DFT results

compound, space group, case, method, remark, result
hexagonal Ba5Ga5Sn, P-6m2, -, hybrid DFT (HSE06), -, D(E) averaged from about 0.4 eV below to about 0.4 eV above EF 0.318 states/eV per atom
tetragonal FeCoPt4Ni4, P4mm, "(110)-oriented surface, 3.8 Å film", HISS, -, calculated electronic band gap 0.0 eV
trigonal LaIrCoO6, P312, -, optB88-vdW, -, D(E) averaged from about 0.4 eV below to about 0.4 eV above EF 0.645 states/eV per atom; spin polarization near the Fermi level -7.85 %; largest atomic spin magnetic moment 0.901 Bohr magnetons
tetragonal Mg2Y3Ag, P4/mmm, -, HSE12s, -, D(E) averaged from about 0.4 eV below to about 0.4 eV above EF 0.763 states/eV per atom
monoclinic Cs3RbPd2Se4, Cm, -, DFT (r2SCAN), -, calculated electronic band gap 1.1 eV
rhombohedral BaTiF6 (barium fluorotitanate), R-3m, "(11-20)-oriented surface, 3.7 Å film", vdW-DF3-opt2, doubtful: it includes the strain energy of another functional's geometry, surface energy γ 0.4 J m⁻²
cubic perovskite BaNbO3, -, "Ti replacing Nb (Ti_Nb), 12.5% Ti", hybrid DFT (HSE06), -, D(E) averaged from about 0.4 eV below to about 0.4 eV above EF 0.226 states/eV per atom
monoclinic Na2Te3Mo3O16, C2, "neutral native Na interstitial (Na_i), 24-atom cell", PBEsol+U, -, net spin magnetization integrated over the cell 1 Bohr magnetons; largest atomic spin magnetic moment 0.778 Bohr magnetons